Crystal  Space group  Theory  Softest optical mode frequency at q = 0 (negative if unstable) [cm^-1]
Al2BaGeIn  Imm2, orthorhombic  SevenNet-l3i5 (machine-learned potential)  27.20